First-principles data

Q: What does r2SCAN+rVV10 give for the (100) surface plane of barite-type TlO4Cl (slab thickness = 9.3 Å)?
A: The ionization potential is 7.18 eV.

Q: What does HSE06 give for the (010) surface plane of Bi2S2Se [Immm] (slab thickness = 8.3 Å)?
A: The ionization potential is 5.68 eV.

Task: estimate the PBEsol+D3(BJ) result for the (100) surface plane of NaAgIn2Te4 [I-42m] (slab thickness = 6.4 Å).
Answer: ionization potential 4.70 eV

Q: What does r²SCAN give for the (100) surface plane of Cs2HfCl4Br2 [C2/m] (slab thickness = 6.4 Å)?
A: The ionization potential is 6.24 eV.